Ti3VO8 (P-4m2), +3% axial strain along [001] at fixed cross-section; GGA-PBE; largest on-site spin moment: 0.988 μ_B; E_strained − E_unstrained: 5.388 meV atom⁻¹; uniaxial normal stress (compression negative): 5.130 GPa